First-principles data

tetragonal BeHgGe2As4 (I-42m) / DFT (r2SCAN) / D_calc 6.083 g/cm3 / average distance from each atom to its closest neighbor 2.345 Å / a-axis length 5.646 Å / cell parameter along the c axis 11.21 Å / average nearest-neighbor distance at the 4-coordinate Ge site 2.474 Å
monoclinic PbPtO4 (P2/m) / DFT (LDA) (remark: doubtful: it includes the strain energy of another functional's geometry) / ΔEf -1.00 eV atom⁻¹
orthorhombic TaMoCN (Pmn21) / hybrid DFT (HSE06) / calculated VBM–CBM gap 0.00 eV
hexagonal NaIF2 (P63/mmc) / DFT (r2SCAN) (remark: doubtful) / average high-frequency dielectric constant 2.591 / orientationally averaged refractive index in the long-wavelength limit 1.610
rhombohedral CaSb2S4 (R-3m) / BEEF-vdW / volume 25.9 Å³/atom
trigonal MgZn5O6 (P31m) / mBJ / calculated VBM–CBM gap 2.99 eV
orthorhombic MgHg2Zn2Se5 (Imm2) / hybrid DFT (HSE06) (remark: without LO-TO splitting) / highest optical phonon frequency at Γ 314 cm-1
4H-zinc sulfide, at 7.5 GPa / optPBE-vdW / calculated minimum direct energy gap 2.415 eV; vs observed: ZnS (4H, P63mc) at ambient pressure: band gap = 3.85 eV
monoclinic LaAg3Ga (Cm) / DFT (LDA) (remark: doubtful: it includes the strain energy of another functional's geometry) / ΔEf -0.28 eV atom⁻¹
cubic ZrRuRhGa (F-43m), +1.12% shear strain between [110] and [001] / SevenNet-l3i5 (machine-learned potential) / softest optical mode frequency at q = 0 (negative if unstable) 112.0 cm-1
Ba2AgAuAsP (Cm) / r2SCAN+SOC (remark: doubtful: it includes the strain energy of another functional's geometry) / ΔEf -0.99 eV atom⁻¹
rhombohedral KMg2Cd2Bi3 (R-3m) / r2SCAN+D4+SOC / volume 32.1 Å³/atom
orthorhombic CaTl2Te4 (Cccm), on the lattice of CaIn2Te4 / DFT-PBEsol / density of states within about 0.4 eV of the Fermi energy 0.269 states/eV per atom
monoclinic Sn6S3TeSe2 (Cm) / hybrid DFT (HSE06) / ΔEf -0.33 eV atom⁻¹
rhombohedral Pd4AgAu3 (R-3m) / SevenNet-l3i5 (machine-learned potential) / elastic-constant Debye temperature TD 221.2 K
SbTeCl (C2/m), on the lattice of SbSeCl / r2SCAN+D3(BJ) (remark: without LO-TO splitting) / highest optical phonon frequency at Γ 198 cm-1
In2SnPb (I-4m2) / r2SCAN+rVV10 / volume 27.4 Å³/atom
orthorhombic CN (Pnnm) / DFT (r2SCAN) / volume 6.1 Å³/atom
W2NbSb (P42/mmc) / DFT (r2SCAN) / electrical resistivity at 300 K 20.9 μΩ-cm
cubic MgYCu4 (F-43m) / hybrid DFT (HSE06) / density of states within about 0.2 eV of the Fermi energy 0.367 states/eV per atom
monoclinic AgGaP2S6 (C2) / HSE06+D3(BJ) / orientationally averaged effective hole mass (harmonic average) 0.740 m_0 / Hill-averaged shear modulus GH 22.16 GPa / polycrystalline Young's modulus (Hill) 55.97 GPa / isotropic Poisson ratio (VRH) 0.263
orthorhombic La2Co4Bi3As (Amm2) / DFT (r2SCAN) / ΔEf -0.31 eV atom⁻¹
rhombohedral barium stannate (R-3c) / SevenNet-0 (machine-learned potential) / ΔEf -2.23 eV atom⁻¹
cubic LiHfIrGe (F-43m) / hybrid DFT (HSE06) / calculated VBM–CBM gap 2.00 eV